formula; theory; triplet above the ground state [eV]
C_B(1,0) C_B(1,1) C_N(0,0) C_N(1,-1) O_N(-1,-1) Be_B(-1,-1) defect complex in hBN under (−1, −1)% strain; ΔSCF with r2SCAN; 2.72